Calculated properties

## orthorhombic Ni5Al3Ge2 (space group Cmcm, orthorhombic)
DFT-r2SCAN results
reflectivity (450 nm): 42 %
reflectivity (550 nm): 44 %
reflectivity (633 nm): 48 %
reflectivity (650 nm): 49 %

## monoclinic CuNi2Te3 (space group P2_1/m, monoclinic)
r²SCAN+rVV10 results
reflectivity (450 nm): 37 %
reflectivity (550 nm): 48 %
reflectivity (633 nm): 53 %
reflectivity (650 nm): 55 %

## tetragonal Ca5Pt2In (space group I4/mcm, tetragonal)
DFT-r2SCAN results
reflectivity (450 nm): 54 %
reflectivity (550 nm): 56 %
reflectivity (633 nm): 60 %
reflectivity (650 nm): 60 %

## orthorhombic Ti2Rh5Sn (space group Pbam, orthorhombic)
DFT-r2SCAN results
reflectivity (450 nm): 64 %
reflectivity (550 nm): 61 %
reflectivity (633 nm): 60 %
reflectivity (650 nm): 60 %

## Ca2Pt6GaB (space group R-3m)
DFT-r2SCAN results
reflectivity (450 nm): 55 %
reflectivity (550 nm): 53 %
reflectivity (633 nm): 55 %
reflectivity (650 nm): 54 %

## tetragonal Th2Pd (space group I4/mcm, tetragonal)
DFT-r2SCAN results
reflectivity (450 nm): 69 %
reflectivity (550 nm): 73 %
reflectivity (633 nm): 72 %
reflectivity (650 nm): 71 %

## P (space group Pmna)
r²SCAN+rVV10 results
reflectivity (450 nm): 34 %
reflectivity (550 nm): 34 %
reflectivity (633 nm): 34 %
reflectivity (650 nm): 33 %

## orthorhombic Sc2Pd5Al (space group Pbam, orthorhombic)
DFT-r2SCAN results
reflectivity (450 nm): 55 %
reflectivity (550 nm): 54 %
reflectivity (633 nm): 53 %
reflectivity (650 nm): 52 %

## tetragonal SrLa4Pd4 (space group I4/m, tetragonal)
DFT-r2SCAN results
reflectivity (450 nm): 43 %
reflectivity (550 nm): 42 %
reflectivity (633 nm): 53 %
reflectivity (650 nm): 56 %

## orthorhombic La3CuZn3 (space group Imm2, orthorhombic)
DFT-r2SCAN results
reflectivity (450 nm): 59 %
reflectivity (550 nm): 67 %
reflectivity (633 nm): 68 %
reflectivity (650 nm): 69 %

## NaPaSe2 (space group R-3m)
r²SCAN+rVV10 results
reflectivity (450 nm): 18 %
reflectivity (550 nm): 12 %
reflectivity (633 nm): 30 %
reflectivity (650 nm): 32 %

## AlB2-type scandium diboride (space group P6/mmm, hexagonal)
DFT-r2SCAN results
reflectivity (450 nm): 42 %
reflectivity (550 nm): 39 %
reflectivity (633 nm): 34 %
reflectivity (650 nm): 33 %

## Sr2CoFeO6 (space group Cmmm)
r²SCAN+U results
reflectivity (450 nm): 38 %
reflectivity (550 nm): 33 %
reflectivity (633 nm): 38 %
reflectivity (650 nm): 39 %

## tetragonal Hf4PdGa (space group I422, tetragonal)
DFT-r2SCAN results
reflectivity (450 nm): 46 %
reflectivity (550 nm): 55 %
reflectivity (633 nm): 62 %
reflectivity (650 nm): 63 %

## rhombohedral TaNb6Ge (space group R-3m, rhombohedral)
DFT-r2SCAN results
reflectivity (450 nm): 49 %
reflectivity (550 nm): 56 %
reflectivity (633 nm): 64 %
reflectivity (650 nm): 65 %

## Ca5Mg3 (space group Cmmm)
DFT-r2SCAN results
reflectivity (450 nm): 56 %
reflectivity (550 nm): 65 %
reflectivity (633 nm): 79 %
reflectivity (650 nm): 81 %

## Pd9Ga2Te (space group P4/mmm)
DFT-r2SCAN results
reflectivity (450 nm): 63 %
reflectivity (550 nm): 64 %
reflectivity (633 nm): 64 %
reflectivity (650 nm): 64 %

## cubic Sc2CoGa (space group Fm-3m, cubic)
DFT-r2SCAN results
reflectivity (450 nm): 48 %
reflectivity (550 nm): 49 %
reflectivity (633 nm): 50 %
reflectivity (650 nm): 49 %

## ZrIrB4 (space group Pbam)
DFT-r2SCAN results
reflectivity (450 nm): 46 %
reflectivity (550 nm): 46 %
reflectivity (633 nm): 50 %
reflectivity (650 nm): 51 %

## Pd4Cu3Al2 (space group P-3m1)
DFT-r2SCAN results
reflectivity (450 nm): 52 %
reflectivity (550 nm): 61 %
reflectivity (633 nm): 68 %
reflectivity (650 nm): 70 %

## LaRhAs (space group I41md)
DFT-r2SCAN results
reflectivity (450 nm): 41 %
reflectivity (550 nm): 49 %
reflectivity (633 nm): 55 %
reflectivity (650 nm): 53 %

## tetragonal Y2RuIn (space group P4/mmm, tetragonal)
DFT-r2SCAN results
reflectivity (450 nm): 49 %
reflectivity (550 nm): 50 %
reflectivity (633 nm): 51 %
reflectivity (650 nm): 52 %

## cubic InGa2Sn3 (space group Pn-3m, cubic)
DFT-r2SCAN results
reflectivity (450 nm): 72 %
reflectivity (550 nm): 75 %
reflectivity (633 nm): 80 %
reflectivity (650 nm): 80 %

## SrAgGa2Sn (space group Imm2)
DFT-r2SCAN results
reflectivity (450 nm): 56 %
reflectivity (550 nm): 60 %
reflectivity (633 nm): 56 %
reflectivity (650 nm): 55 %

## hexagonal Nb6NiAs2 (space group P-62m, hexagonal)
DFT-r2SCAN results
reflectivity (450 nm): 54 %
reflectivity (550 nm): 55 %
reflectivity (633 nm): 57 %
reflectivity (650 nm): 57 %

## ε-copper(I) antimonide (space group Pmmn, orthorhombic)
DFT-r2SCAN results
reflectivity (450 nm): 63 %
reflectivity (550 nm): 65 %
reflectivity (633 nm): 64 %
reflectivity (650 nm): 64 %

## Ce2NiB10 (space group Pbam)
DFT-r2SCAN results
reflectivity (450 nm): 41 %
reflectivity (550 nm): 42 %
reflectivity (633 nm): 45 %
reflectivity (650 nm): 46 %

## filled skutterudite EuRu4P12
DFT-r2SCAN results
reflectivity (450 nm): 44 %
reflectivity (550 nm): 39 %
reflectivity (633 nm): 40 %
reflectivity (650 nm): 40 %

## Ba2Pt5Ag5 (space group Pmmm)
DFT-r2SCAN results
reflectivity (450 nm): 54 %
reflectivity (550 nm): 56 %
reflectivity (633 nm): 56 %
reflectivity (650 nm): 57 %

## tetragonal SrCoIrB2 (space group I-4m2, tetragonal)
DFT-r2SCAN results
reflectivity (450 nm): 29 %
reflectivity (550 nm): 41 %
reflectivity (633 nm): 44 %
reflectivity (650 nm): 44 %

## tetragonal Y8MgS4 (space group I4/m, tetragonal)
r²SCAN+rVV10 results
reflectivity (450 nm): 40 %
reflectivity (550 nm): 41 %
reflectivity (633 nm): 45 %
reflectivity (650 nm): 45 %

## tetragonal RhPd2Zn3 (space group P4/mmm, tetragonal)
DFT-r2SCAN results
reflectivity (450 nm): 48 %
reflectivity (550 nm): 58 %
reflectivity (633 nm): 58 %
reflectivity (650 nm): 59 %